Calculated properties

clean (-111) face of HfO2 in the monoclinic phase, surface Hf atom (bonded to 6 O, and to I of the adsorbate; 1.3 Å below the adsorbate-free surface's top heavy atom; one of 4 alike) beside reacted SiI4 (split into I3Si (on Hf and O) and I (on Hf)), coverage 0.76 per nm² by HSE06 ΔSCF on r2SCAN+rVV10 geometries (remark: its lab check passed, but had no case like this; other products may be lower; less sure for a transition metal in a compound) → Hf 4f7/2 binding energy shift relative to the substrate peak -0.06 eV
hydroxylated anatase TiO2(001), with 4.7 terminal OH per nm², F atom (bonded to Si; one of 2 alike) of intact adsorbed SiF4, coverage 0.78 per nm² by r2SCAN ΔSCF on r2SCAN+rVV10 geometries (remark: its lab check passed, but had no case like this; the real surface's full reconstruction is left out) → F 1s binding energy (referenced to the vacuum level of the adsorbate-free surface, calibrated to one measured line) 692.12 eV
O3 adsorbed on bare RuO2(110), coverage 0.85 per nm², intact by rev-vdW-DF2 (remark: at best metastable, as a reacted form is lower in r2SCAN+rVV10) → shortest bond from adsorbate O to surface Ru 1.94 Å
hydroxyl-covered hexagonal La2O3(0001) bearing 10.0 OH groups per square nanometer, O atom (bonded to H and C, and to La of the surface; donating an H bond to O) of intact adsorbed HCOOH, coverage 0.83 per nm² by r2SCAN+rVV10 (remark: one of several forms of this termination; the surface is metastable, as it has a lower form; at best metastable, as a reacted form is lower; a bond of the surface opens) → length of the O–H bond 0.99 Å, length of the O–C bond 1.45 Å, O–La(surf) bond length 2.64 Å, d(H···O) of the donated H-bond 1.73 Å, height z (z = 0 at the top heavy atom of the adsorbate-free surface) 0.7 Å
clean silicon (111) surface with a 2×2 array of adatoms, reaction Si2Cl6(g) → Si2Cl5* + Cl* (dissociative adsorption; Si2Cl5 goes to the Si rest atom and Cl to the Si adatom) at an adatom and the nearest rest atom (bare Si and bare Si), 1.54 nm² cell by HSE06-D3(BJ)//r2SCAN+rVV10 (remark: not checked against measurements) → adsorption energy before reaction (negative if bound) -0.72 eV, reaction energy from separated reactants to product -2.91 eV
a-In-Ga-O (cation ratio In:Ga = 1:5), O atom (bonded to 1 In and 2 Ga; 3.32 Å from the defect) at an O vacancy (charge 0; the missing O was bonded to 2 In and 2 Ga; nearest metals Ga at 1.0 Å, Ga at 2.2 Å, In at 2.2 Å, In at 2.8 Å and Ga at 3.2 Å) by r²SCAN (remark: not checked against measurements; a learned potential made the glass; with the core hole its sign may differ) → O 1s binding energy shift without final-state effects, relative to the O average in the defect-free film 0.05 eV, defect-induced initial-state shift in the O 1s binding energy of the same atom -0.22 eV
gaseous 1-C4H8, name: 1-butene by binary-encounter-Bethe (BEB) theory on G0W0 levels//ωB97X-D3(BJ) (remark: not checked against measurements) → electron-impact TICS at 10 eV 0.0165 Å², electron-impact TICS at 12 eV 0.311 Å², electron-impact TICS at 15 eV 1.34 Å², electron-impact TICS at 20 eV 3.83 Å², electron-impact TICS at 30 eV 7.58 Å², electron-impact TICS at 50 eV 10.6 Å²
α-cristobalite SiO2(101) surface with 4.9 single silanol groups per nm², O atom (in C3H9O4Si; bonded to O and Si) of the adsorbed product of the step O-SiHMe(OEt)* + O3 → O-SiH(OEt)(OOOMe)* (earlier: SiHMe(OEt)2 binds at O-H and loses OEt as EtOH), coverage 0.61 per nm² by HSE06 ΔSCF on r2SCAN+rVV10 geometries (remark: not checked against measurements; the product may have lower forms; less sure, as electrons probably drifted into a level that the hole pulls down) → O 1s BE shift (reference: O attached to O in O3 vapor) -3.24 eV
clean Cu(100), surface Cu atom (bonded to 8 Cu, and to Si of the adsorbate; level with the adsorbate-free surface's top heavy atom) beside reacted SiH2I2 (split into SiH2 (on Cu) and 2 × I (on Cu)), coverage 0.99 per nm² by r2SCAN+rVV10 (remark: other products may be lower) → smallest bonded Cu–Cu distance 2.49 Å, length of the longest copper–copper bond 2.53 Å, interatomic distance of the Cu-Si bond (substrate to adsorbate) 2.33 Å
the gas-phase protolysis In(CH3)3 + CH3SH → In(CH3S)(CH3)2 + CH4 by transition-state theory with Eckart tunneling on PBE0-D3(BJ)//ωB97X-D3(BJ) (remark: the same calculation in ωB97M-V missed its lab check on rates) → log₁₀ of the rate coefficient in cm³ molecule⁻¹ s⁻¹ at 100 °C in the high-pressure limit -18.1, log₁₀ of the rate coefficient in cm³ molecule⁻¹ s⁻¹ at 200 °C in the high-pressure limit -17.4, log₁₀ of the rate coefficient in cm³ molecule⁻¹ s⁻¹ at 300 °C in the high-pressure limit -16.9, log₁₀ of the rate coefficient in cm³ molecule⁻¹ s⁻¹ at 400 °C in the high-pressure limit -16.5
aqueous cleavage of the Si-Sb bond of SiF3-SbH2 (a cluster model of antimony-doped silicon) by F⁻, 3 further explicit waters, etchant at 1 mol/L, associative path by r2SCAN-D4/SMD//B3LYP-D4 (remark: this method missed its lab check) → free energy of the H-transfer transition state TS4 relative to the isolated reactants at 25 °C -21.0 kJ/mol, ΔG of the product complex vs. separated reactants (25 °C) -103.2 kJ/mol
cubic ordered Mg0.125Zn0.875Se (space group F-43m), F interstitial, an ordered alloy, in the growth that favours it most, with chemical potentials relative to the elements of -4.31 eV for F by r2SCAN with HSE06 band edges (remark: a lower state may be missing; not checked against measurements) → formation energy in the +1 charge state with the Fermi level at the valence band maximum 2.03 eV, formation energy in the -1 charge state with the Fermi level at the valence band maximum 3.00 eV, formation energy (EF = Eg/2) 1.76 eV
AlH(CH3)2 adsorbed on Al-terminated RuAl(100) precovered with 2.5 Me-amd per nm², 1.61 nm² cell, Me-amd: N,N'-dimethylacetamidinate by rev-vdW-DF2 (remark: this method missed its lab check on clean surfaces; the clean surface's cell may differ in width) → E_ads − E_ads(clean surface), positive if weaker 0.27 eV
gaseous Sn(allyl)Me3, name: (allyl)trimethyltin by G0W0@ωB97X-D3(BJ)//ωB97X-D3(BJ) (remark: not checked against measurements) → binding energy of occupied level 8 counted down from the HOMO, degenerate levels counted once 14.5 eV, binding energy of occupied level 9 counted down from the HOMO, degenerate levels counted once 15.1 eV, binding energy of occupied level 10 counted down from the HOMO, degenerate levels counted once 15.8 eV, binding energy of occupied level 11 counted down from the HOMO, degenerate levels counted once 18.3 eV, binding energy of occupied level 12 counted down from the HOMO, degenerate levels counted once 21.6 eV, binding energy of occupied level 13 counted down from the HOMO, degenerate levels counted once 21.8 eV
interstitial H near the interface of Al2O3 on Al0.25Ga0.75N(0001), 4.8 Å into the amorphous Al2O3 from interface 1, the Ga face, (0001), of Al0.25Ga0.75N against Al2O3, bonded to 1 O at charge +1, bonded to 1 Al at charge -1 by TASK (remark: one site in one model; one charge is only metastable; the H stays a proton, with its electrons on the stack's own atoms; the same calculation in HSE06 missed its lab check) → +1/0 trap level above the Al0.25Ga0.75N valence band edge 4.47 eV
aqueous Si-O bond scission in Si(NH2)(OH)2-OSiH3, a silicon oxynitride cluster, by HF in the presence of H3PO4, 3 further explicit waters, etchant at 1 mol/L, its parts already together, an alternative to the lowest path found, associative path by ωB97M-V/SMD//B3LYP-D4 (remark: this method missed its lab check) → Δ‡G at 25 °C (greatest increase from the reactants or any preceding local minimum) 62.6 kJ/mol
RhAl (space group Pm-3m), in tension along [111], other stresses relaxed by r²SCAN → true stress at 15% tensile strain 22.1 GPa
clean, symmetrically dimerized (2×1) diamond(100) surface, surface C atom (bonded to 3 C, and to Si of the adsorbate; 0.2 Å above the adsorbate-free surface's top heavy atom) beside reacted SiMe3(NMe2) (split into C4H12NSi (on C) and CH3 (on C)), coverage 0.99 per nm² by PBEsol ΔSCF on r2SCAN+rVV10 geometries (remark: its lab check passed, but had no case like this; other products may be lower) → C 1s binding energy (referenced to the vacuum level of the adsorbate-free surface, calibrated to one measured line) 290.32 eV, C 1s binding energy shift relative to the substrate peak -0.75 eV
sulfur diffusion along the CSL heterointerface of Ru(0001) and N-terminated TiN(111), matched at 16:13 surface cells, rotated by 13.9°, TiN strained by 0.3% and 0.3% by r²SCAN (remark: this method missed its lab check; an idealized interface) → energy difference between substitutional S and the most stable state of S there 0.00 eV, energy difference between the substitutional S–vacancy pair on Ru sites and the most stable state of S there 0.58 eV
thermal ALD of ScSi on Sc/Si-terminated ScSi(010) (axes c < a < b) from Sc(Me-amd)3, then SiH3N(CH3)2, doses: 10 Pa for 2 s then 100 Pa for 10 s, with 5 s purges, Me-amd: N,N'-dimethylacetamidinate by a mean-field microkinetic model on RPBE//rev-vdW-DF2 (worse than guessing on published processes) (remark: this model missed its lab check; the model has no silicide that is richer in Si; the model has no sink for the precursor's carbon, so any that stays limits growth; no growth of ScSi, with solid SiC favoured; that may be false, as this functional puts deposition too far uphill) → net Sc growth per cycle at 300 °C 0.00 atoms/nm², net Sc growth per cycle at 400 °C 0.00 atoms/nm²
aqueous Si–H bond cleavage in Si(OH)3-H by H2O with the assistance of NH3, 3 further explicit waters, etchant at 1 mol/L, associative path by ωB97M-V/C-PCM//B3LYP-D4 (remark: this method missed its lab check) → Δ‡G at 25 °C (greatest increase from the reactants or any preceding local minimum) 81.7 kJ/mol, decadic logarithm of the Eyring–Polanyi rate per bond in s⁻¹ at 25 °C with etchant at 1 mol dm⁻³ -1.5
elementary step Ir(acac)3* → Ir(acac)2* + acac* on Ir(211) with 5.5 NH nm⁻² preadsorbed, 1.82 nm² cell, acac: acetylacetonate by r2SCAN+rVV10//rev-vdW-DF2 (remark: the same calculation in rev-vdW-DF2 missed its lab check on clean surfaces' barriers; the layer rearranges into a higher form than its reference, and a lower one may exist; the search may have missed a lower arrangement of the layer; DFT didn't follow the whole path) → activation energy from the adsorbed reactant 2.15 eV, transition-state energy relative to the gas-phase reactant 0.12 eV
zircon (ZrSiO4), Sb at the Si position by r²SCAN → Bader charge on Sb for defect charge state q = +1 2.96 e, Bader charge on Sb for defect charge state q = 0 2.42 e, Bader charge on Sb for defect charge state q = -1 1.98 e
gaseous SiCl2(OSiMe3), name: dichloro(trimethylsiloxo)silicon by binary-encounter-Bethe (BEB) theory on G0W0 levels//ωB97X-D3(BJ) (remark: not checked against measurements) → electron collisional ionisation rate coefficient in a Maxwellian plasma with kT_e = 2 eV 4.5e-16 m³/s, electron collisional ionisation rate coefficient in a Maxwellian plasma with kT_e = 3 eV 4.2e-15 m³/s, electron collisional ionisation rate coefficient in a Maxwellian plasma with kT_e = 5 eV 3e-14 m³/s, electron collisional ionisation rate coefficient in a Maxwellian plasma with kT_e = 10 eV 1.6e-13 m³/s
cubic NiAl intermetallic (space group Pm-3m), randomly distributed Ge_Al substitutional defects, 11.8 per 100 lattice sites, or 24% of the Al sites by PBEsol → atomic RMSD from ideal lattice sites 0.05 Å, largest principal strain against the perfect crystal at equal volume, in any cell, uncertain by up to 2 points 0.4 %
ordered Hf0.5Zr0.5O2 (space group Pc), N at the O position, on the O site with 1 Hf + 2 Zr neighbours at a mean 2.11 Å, net spin 0 μB at charge +3 and 1 μB at charge +2, in a metastable form at charge +2 by r²SCAN (remark: it has rearranged away from the named sites; such values missed their lab check) → reorganisation energy λ for q = +2, starting at the q = +3 equilibrium geometry 3.41 eV
antipolar orthorhombic (Pbca) ZrO2 with Zn on 3.12% of the cation sites and compensating vacancies on 1.56% of the O sites, clamped to the polar phase's (111) plane at +2% biaxial strain, in its own lowest orientation, one quasi-random Zr31ZnO63 cell by r²SCAN (remark: not checked against measurements) → energy relative to the polar orthorhombic Pca2_1 film 10.4 meV per formula unit
pristine Si0.5Ge0.5(100) with buckled dimers in a p(2×2) arrangement, Cl atom (bonded to Zr, and to Si of the surface; one of 2 alike) of intact adsorbed ZrCl4, coverage 0.82 per nm² by r2SCAN ΔSCF on r2SCAN+rVV10 geometries (remark: its lab check passed, but had no case like this; one random arrangement of the alloy) → Cl 2p3/2 binding energy (referenced to the vacuum level of the adsorbate-free surface, calibrated to one measured line) 204.64 eV
amorphous HfO2 capacitor with W(110) electrodes and 6.2 excess O atoms per nm², O atom (bonded to 2 W at 2.14 to 2.15 Å and 2 Hf at 2.26 to 2.40 Å; 3.1 Å from the defect's centre; 1.5 Å into the amorphous HfO2 from the electrode's outer plane) at N on O's site (1.3 Å outside the electrode's outer plane) in a stack by LAK ΔSCF on r2SCAN geometries (remark: atoms' shifts narrowly missed their lab check; one small model of the interface; the stack has a lower, rebuilt form; the oxide's binding energies are probably too high) → O 1s XPS peak position in binding energy (EF = 0, calibrated to one measured peak) 530.82 eV
aqueous species Cu(C4H2O4)(H2O)2⁻, T-shaped, singlet, ligand bound by 1 carboxyl O; ligand, in any protonation state: maleate by ωB97M-V/SMD//B3LYP-D4 with no outer waters → Wiberg bond order of the Cu–O(carboxyl) bond 0.22, minimum Cu–water Wiberg bond order 0.06, highest WBI among the Cu–H2O bonds 0.17
a-In-Ga-O (cation ratio In:Ga = 3:1), O atom (bonded to 3 In and 1 Ga at 1.89 to 2.25 Å), defect-free, quenched sample 5 by LAK on r2SCAN geometries (remark: such values missed their lab check; a learned potential made the glass) → electric quadrupole coupling constant C_Q of the O-17 nucleus 1.12 MHz
interstitial H in amorphous In-Ga-Sn-Zn oxide (In:Ga:Sn:Zn = 2:1:1:2), 145-atom sample no. 3 by r²SCAN (remark: a learned potential made the glass; the activation energy is too high, to judge by measurements on In-Ga-Zn oxides) → effective long-range hopping barrier with the deepest site as energy zero, charge +1 1.03 eV